First-principles data

When a primary knock-on carbon atom in SiC (F-43m) (primary knock-on atom with 4 bonds to Si, initial kinetic energy 27.1 eV, directed along [0.75 0.4 1], 54° from head-on with a bonded neighbor, aimed 1.0 Å wide of the C atom 2.9 Å ahead, one 184-atom simulation at 0 K) is calculated with r2SCAN molecular dynamics, the E_pot(t = 2.16 fs) − E_pot(perfect crystal) is 1.90 eV, the E_pot(t = 3.24 fs) − E_pot(perfect crystal) is 3.67 eV, the E_pot(t = 4.92 fs) − E_pot(perfect crystal) is 6.32 eV, the E_pot(t = 7.31 fs) − E_pot(perfect crystal) is 9.05 eV, the E_pot(t = 10.59 fs) − E_pot(perfect crystal) is 12.42 eV and the E_pot(t = 15.87 fs) − E_pot(perfect crystal) is 17.12 eV.